Within LAK, Mn₈BC₃ (P422) (remark: doubtful: it includes the strain energy of another functional's geometry) is found to have a formation energy referenced to the I4/mcm phases of Mn₂B and Mn₂C of 341.3 meV per atom.